Simulation summary

Within WC, LiCo6P4 (space group P-6m2, no. 187) is found to have an average DOS within approximately ±0.4 eV of the Fermi level of 0.577 states/eV per atom.